Computed values

Task: estimate the DFT (PBEsol) result for Pt<sub>2</sub>GeSi (space group Pmc2<sub>1</sub>).
Answer: formation energy -0.61 eV atom⁻¹

Q: What does PET-MAD-S 1.6 (machine-learned potential) give for the titanium molybdenum silicide TiMoSi<sub>2</sub> (space group Pmc2<sub>1</sub>)?
A: The formation energy is -0.55 eV atom⁻¹.

Task: estimate the MACE-MPA-0 (machine-learned potential) result for scandia (space group C2/m).
Answer: formation energy -3.63 eV atom⁻¹
In experiments on Sc2O3 (cubic, Ia-3), the formation enthalpy is -1908 kJ/mol (298 K).

Task: estimate the SevenNet-0 (machine-learned potential) result for the tin silicide SnSi<sub>3</sub> (space group Cm).
Answer: formation energy 0.12 eV atom⁻¹

Q: What does MACE-MPA-0 (machine-learned potential) give for In<sub>2</sub>GaBTe<sub>6</sub> (space group P-6m2)?
A: The formation energy is 0.13 eV atom⁻¹.

Q: What does r2SCAN meta-GGA give for Ca<sub>3</sub>AsCl<sub>3</sub> (space group Pm-3m)?
A: The formation energy is -2.31 eV atom⁻¹.

Task: estimate the PET-OMat-S (machine-learned potential) result for ThSb (space group Pm-3m).
Answer: formation energy -0.80 eV atom⁻¹

Task: estimate the DFT (PBE) result for Be<sub>15</sub>Zr<sub>6</sub>Co<sub>8</sub> intermetallic (space group Fm-3m).
Answer: formation energy -0.32 eV atom⁻¹

Q: What does SCAN give for Ni2CuAl3 (space group Pm) (remark: doubtful: it includes the strain energy of another functional's geometry)?
A: The formation energy is -0.31 eV atom⁻¹.

Q: What does DFT-LDA give for HfN (space group P63mc)?
A: The formation energy is -1.86 eV atom⁻¹.
Measurements on HfN (Fm-3m) find a formation enthalpy of -374 kJ/mol (298 K).

Task: estimate the r2SCAN meta-GGA result for Sr2SnRuO6 (space group #87).
Answer: formation energy -2.25 eV atom⁻¹

Q: What does DFT (PBEsol) give for the cesium copper oxide CsCuO<sub>2</sub> (space group Cmcm)?
A: The formation energy is -1.06 eV atom⁻¹.